crystal; space group; case; method; remark; result
ZnInGaO4; R3m; B on O's site, on the 3a site with 3 Ga neighbours at a mean 1.91 Å, with the pure elements as reservoirs; rev-vdW-DF2 with HSE06 band edges; "a lower state may be missing; not checked against measurements"; "formation energy ΔEf with the Fermi level at the center of the bandgap 1.68 eV; lowest-formation-energy charge state at midgap 3 e"
θ-alumina; -; nearest-neighbor V_Al–V_O pair, charge -2, spin 1/2, on the Al site with 4 O at a mean 1.77 Å and the O site with 3 Al at a mean 1.83 Å, about Cs symmetry, nucleus: Al with 6 O at 1.84 to 1.96 Å, part of the defect, 4.75 Å from the atom with the most spin; DD-PBE0 on HSE06 geometries; -; "²⁷Al nuclear quadrupole coupling constant (NQCC) 5.31 MHz; local spin population from Voronoi analysis 0.000 electrons"
rutile TiO2 with 1 Dy for Ti and 1 Ta for Ti in 8 formula units; -; lowest arrangement found, stress-free, space group Cm, the ideal rutile cell's axes a ≤ b; r²SCAN+rVV10; "not checked against measurements; undoped rutile TiO2 comes out much too soft; includes local shifts around the defects"; "average Ti polar off-centering along a 0.033 Å; average polar displacement of Ti along b 0.033 Å; mean polar off-centring of titanium along the c axis 0.009 Å"
*SiI2OCH(CH2N(CH3)2)(CH3) → *SiIOCH(CH2N(CH3)2)(CH3) + *I on δ-Ni2Si(100) (Ni-term., b < a < c); -; -; optB88-vdW//rev-vdW-DF2; not checked against measurements; reaction energy E_rxn, non-interacting separate adsorbates -0.45 eV
amorphous Si3N4 film surface with NH2 and NH site densities of 4.3 and 4.3 nm⁻², respectively; -; "tetrakis(ethylmethylamido)hafnium adsorbed on a full inhibitor layer of acetic acid (bound by AcOH + NH2* → C2H3O2* + NH3; 4.3 per nm²), 1.16 nm² periodic slab model"; transition-state theory on ωB97M-V//r²SCAN+rVV10; "not checked against measurements; crowded by its periodic images; one patch of a glass that a learned potential made; the slab has a lower form; with estimated vibrations"; "Ea(molecular desorption, 250 °C) in the Arrhenius rate law 1.01 eV; log10 of the rate coefficient for molecular desorption in s⁻¹ at 150 °C 8.4; log10 of the rate coefficient for molecular desorption in s⁻¹ at 250 °C 10.7; log10 of the rate coefficient for molecular desorption in s⁻¹ at 350 °C 12.3"
Si2N2O; Cmc21; F on O's site next to N on O's site, charge 0, Cs symmetry; HSE06 at r²SCAN's lattice; -; "average distance between the defect N atom and 2 neighboring Si atoms 1.612 Å; average distance between the defect F atom and 2 neighboring Si atoms 1.784 Å"
adsorbed NH3 on Ru(0001) with preadsorbed O at 5.9 atoms/nm²; -; periodic surface cell of 1.02 square nanometres; rev-vdW-DF2; -; "sum of net atomic Bader charges over the adsorbate 0.19 e; Δφ on adsorption -0.84 eV; upper end of the adsorbate's harmonic vibrational spectrum 3411 cm⁻¹"
bare Ge(100), with buckled dimers (p(2×2)); -; N atom (bonded to 2 H and C, and to Ge of the surface) of intact adsorbed aniline, coverage 0.78 per nm²; r²SCAN ΔSCF on r²SCAN+rVV10 geometries; not checked against measurements; "N 1s core-level shift with respect to N bound to 2 H and C in gaseous aniline 0.61 eV; initial-state part of the N 1s shift (relative to N bonded to 2 H and C in gaseous aniline) 2.93 eV; final-state (screening) part of the N 1s shift (relative to N bonded to 2 H and C in gaseous aniline) -2.32 eV"
amorphous HfO2 with 6.7 OH per nm²; -; "reaction HfCl4 → HfCl3* + Cl* at a full inhibitor layer of trimethoxy(phenyl)silane (bound by SiPh(OMe)3 + H* → SiC8H11O2* + CH4O; 2.5 per nm²), 1.19 nm² cell"; optB88-vdW//r²SCAN+rVV10; "not checked against measurements; one patch of a glass that a learned potential made"; reaction energy with the products still adsorbed, referenced to the separated reactants 0.50 eV
clean Si0.75Ge0.25(001)-2×1; -; band of the symmetric Si-H stretch of SiH2 bonded to Si (one mode per cell) at the reacting site after the step Si2H6(g) → Si2H5* + H* (at the two atoms of one dimer (bare Si and bare Si)), slab model with a cell area of 2.4 nm²; DFT (PBEsol); "not checked against measurements; the product may have lower forms; rough, from few k-points"; infrared band strength per cell, summed over the two in-plane axes 7.4 km/mol
amorphous multicomponent oxide with In, Ga and Zn cations in a mole ratio of 1:1:4; -; "O atom (bonded to 2 In and 1 Zn; 2.56 Å from the defect) at an O vacancy holding one H (charge -1; as H on metal; the missing O was bonded to 1 In, 1 Ga and 1 Zn; nearest metals Ga at 2.0 Å, In at 2.1 Å, Zn at 2.4 Å, In at 3.2 Å and Zn at 3.5 Å)"; r2SCAN meta-GGA; "such values missed their lab check; a learned potential made the glass; it may ionize in a larger cell; metals trap two of the electrons, and in HSE06 such forms are almost never as stable as charge +1"; "¹⁷O C_Q 4.25 MHz; ηQ 0.48"
amorphous multicomponent oxide with In, Ga and Zn cations in a mole ratio of 3:1:2; -; "O atom (neighbours Zn at 1.90 Å (which has 4 O), In at 2.11 Å (4 O), In at 2.17 Å (6 O), In at 2.29 Å (5 O); 2.57 Å from the defect) at an O vacancy holding two H (charge 0; as two H on metals; the missing O was bonded to 2 In and 1 Ga; nearest metals Ga at 1.8 Å, In at 2.1 Å, In at 2.4 Å, Ga at 3.4 Å and Zn at 3.5 Å)"; HSE06 ΔSCF on r²SCAN geometries; "not checked against measurements; a learned potential made the glass"; EB(O 1s) − ⟨EB(O 1s, defect-free film)⟩ -0.25 eV
diamond (carbon); -; Pt_i; r2SCAN meta-GGA; this charge state isn't settled; dNN(Pt–C) at q = -2 1.84 Å
amorphous multicomponent oxide with In, Ga and Zn cations in a mole ratio of 4:2:3; -; "H atom (of a hydroxyl; nearest O at 1.010 and 1.50 Å; its O has In at 2.08 Å (which has 6 O), In at 2.18 Å (5 O), Zn at 2.27 Å (5 O)) at interstitial H (charge +1; as a hydroxyl; nearest metals Zn at 2.5 Å, Zn at 2.5 Å, In at 2.5 Å, Ga at 2.8 Å and Ga at 2.8 Å)"; r2SCAN meta-GGA; "such values missed their lab check, which had only other elements; a learned potential made the glass"; "²H C_Q 0.172 MHz; ηQ 0.12"
silicon (100) surface, 2×1 dimer reconstruction, with one hydrogen atom on each dimer atom; -; 3-hexyne adsorbed, 1.18 nm² periodic slab model; r²SCAN+rVV10; -; "Δμz of the cell on adsorption, with z along the outward normal and positive meaning positive end outward 0.06 e Å; ZPVE contribution to the adsorption energy 0.02 eV; entropy change upon adsorption within the harmonic approximation, T = 250 °C, p = 1 bar -155 J/(mol K)"
β-phase ZrF4(100); -; ligand transfer F* + SiCl4 → Cl* + SiFCl3, which hands Cl to a top Zr atom (originally bonded to 6 F), in-plane supercell area: 1.54 nm2; HSE06-D3(BJ)//r²SCAN+rVV10; "not checked against measurements; the product has a lower form"; "ΔEr from isolated reactants to desorbed products 0.08 eV; E_des(product) 0.72 eV"
a-SiO2/a-InGaZnO4 stack; -; "O vacancy with added H (charge +3; 1.8 Å into the amorphous InGaZnO4 from the interface; nearest its centre are H at 0.0 Å, O at 1.0 Å and O at 1.8 Å) in a stack"; PBEsol on HSE06 geometries; "atoms' shifts narrowly missed their lab check; one small model of the interface; includes a wider rearrangement of the stack; atoms move off their sites; the passivant doesn't stay bonded at the defect"; "initial-state O 1s binding energy shift due to the defect, for a single atom 3.5 Å from the defect centre 1.26 eV; initial-state Ga 2p binding energy shift due to the defect, for a single atom 3.6 Å from the defect centre 0.54 eV; change in O 1s binding energy on introducing the defect (initial-state model, single atom, lower in value of 2 kinds of site 3.6 Å from the defect centre) 0.41 eV; initial-state O 1s core-level shift (CLS) in binding energy due to the defect for a single atom at 3.6 Å from its centre (higher in value of 2 inequivalent sites there) 1.20 eV"
Fe (single atom) / free-standing pristine 1L 1T-PtS2; -; -; HSE06+rVV10 on r²SCAN+rVV10 geometries; "not checked against measurements; a trap on the path costs more to leave; assumes that the spin changes freely"; through-sheet diffusion barrier from where the atom lands 1.04 eV
HZO (HfZrO4); P-1; Au_Hf, ordered phase of the alloy; DD-RSH-CAM; -; "dNN(Au–O) at q = -3 1.98 Å; Au displacement from the ideal lattice site, charge state -3 1.20 Å"
Ruddlesden-Popper form of Ca3Ti2O7; -; stress-free, space group Cmc21; r²SCAN+rVV10; not checked against measurements; "effective CN of Ti atoms 6; greatest distance of any Ti atom from its ideal site 0.09 Å; greatest distance of any O atom from its ideal site 0.45 Å"
interstitial Zn atom in organosilicate glass (SiCOH) with 25% CH2 bridges; -; charge state q = 0, arithmetic mean over cells; r2SCAN meta-GGA; the glass is a bond-switching model; "Bader charge of Zn at the migration saddle point 0.66 e; net spin moment at the migration saddle point 0 μB; shortest interatomic distance to Zn at the migration transition state 1.52 Å; strain energy of the amorphous host at the migration saddle point 4.15 eV"
gaseous Co(C8H12)(C9H7) (C8H12 has SMILES CC1=C(C)C(C)=C1C, C9H7 has SMILES c1cc[c-]2cccc2c1); -; from the crystal with space group P21, 2 formula units per primitive cell; rev-vdW-DF2; -; "dipole moment magnitude 1.85 D; lowest harmonic vibrational frequency 4 cm⁻¹; mean Co–C bond distance 2.023 Å"
gas-phase abstraction reaction of NbI5 with CH3 to give NbI4 and CH3I; -; -; ωB97X-D3(BJ); -; "length of the first reactant's niobium–iodine bond undergoing reaction 2.60 Å; MBO(Nb–I) for the reacting bond in the first reactant 1.27; first reactant's Hirshfeld charge on niobium 0.46 e"
electron-attachment-induced OAc loss from gas-phase SiF3(OAc) giving SiF3⁻; -; -; B2GP-PLYP-D3(BJ)//ωB97X-D3(BJ); not checked against measurements; reaction threshold energy from thermochemistry at 0 K 3.02 eV
gas-phase dissociative ionization e⁻ + TiCl3(NHtBu) → TiCl3⁺ + NHtBu + 2 e⁻; -; -; r²SCAN-D4//ωB97X-D3(BJ); not checked against measurements; reaction threshold energy from thermochemistry at 0 K 12.10 eV
initially unpassivated aluminum (111) surface with hydrogen adsorbed to an areal density of 7.3 atoms/nm²; -; removal of one surface atom as AlH3(g), in-plane supercell area: 0.83 nm2; r²SCAN+rVV10; "not checked against measurements; a rebuilt layer, which a real surface needn't reach; an upper bound"; energy cost of removal at the easiest site found, with any ligands abstracted from the surface 1.74 eV
Ir in place of one Ni atom 0.3 Å below the Ni/Si-terminated NiSi(111) surface; -; axes b < a < c; rev-vdW-DF2; -; "height of the iridium atom over the uppermost atoms of the pristine surface -0.20 Å; displacement Δr of Ir from its nominal lattice site 0.08 Å; distance between Ir and the closest Si atom 2.31 Å; distance between Ir and the closest Ni atom 2.69 Å; Bader charge on Ir -1.50 e; largest atomic displacement in the host lattice 0.14 Å"
gas-phase reaction Ge(OH)4 → Ge(OH)3 + OH; -; -; a collision-limit estimate on PBE0-D3(BJ); not checked against measurements; "log10 of an upper bound on the high-pressure rate constant in s⁻¹ at 200 °C -27.8; log10 of an upper bound on the high-pressure rate constant in s⁻¹ at 300 °C -19.7; log10 of an upper bound on the high-pressure rate constant in s⁻¹ at 400 °C -14.1"
CH3O adsorbed on Mo(110) precovered with 10.7 F per nm²; -; 1.12 nm² cell; rev-vdW-DF2; "this method missed its lab check on clean surfaces; the layer has a lower arrangement that the search missed"; "formation energy (gas-phase references: CH4, H2O, H2) -0.52 eV; change in E_ads with respect to the pristine surface (positive = less strongly bound) 0.01 eV"
Ga2O3 (amorphous); -; O atom (bonded to 3 Ga at 1.83 to 1.95 Å), defect-free, melt-quenched sample 2; r²SCAN with semicore states; "such values missed their lab check; a learned potential made the glass"; ¹⁷O C_Q 6.85 MHz
bare Ru(0001) versus methylated amorphous SiO2 (a model of SiOCH), with 2.8 Si-CH3 and 1.4 OH per nm²; -; "initial uptake of tricarbonyl(2,3-dimethylbutadiene)ruthenium after the inhibitor trimethoxy(propyl)silane (100 Pa; a full layer wherever it stays), precursor at 10 Pa"; transition-state theory on optB88-vdW//r²SCAN+rVV10 (no better than guessing on published processes); "r2SCAN+rVV10 missed its lab check on sticking probabilities; first steps on ideal surfaces, not a film's selectivity; one patch of a glass that a learned potential made; the limits are for a further step that takes 1 s or no time; the slab may have a lower form; this approach missed its lab check on selectivity; uptake on Ru(0001) may be too high; uptake on SiOCH may be too low"; "lower limit of log10 r_uptake(Ru(0001)) − log10 r_uptake(SiOCH) at 250 °C -6.1; lower limit of log10 r_uptake(Ru(0001)) − log10 r_uptake(SiOCH) at 350 °C -5.1; upper bound for the uptake rate on Ru(0001) relative to that on SiOCH, as log10, at 250 °C -4.2; upper bound for the uptake rate on Ru(0001) relative to that on SiOCH, as log10, at 350 °C -2.6"
uncovered (110) face of tungsten; -; "Al atom (in C2H5Al; bonded to C, and to 4 W of the surface) of reacted AlEt3 (split into C2H5Al (on W) and 2 × C2H5 (on W)), adsorption density 0.88 nm⁻²"; r²SCAN ΔSCF on r²SCAN+rVV10 geometries; "its lab check passed, but had no case like this; its calibration, in a metal, may not carry over; other products may be lower"; binding energy Eb of the aluminum 2p3/2 level with respect to the Fermi energy after calibration to one experimental line 71.79 eV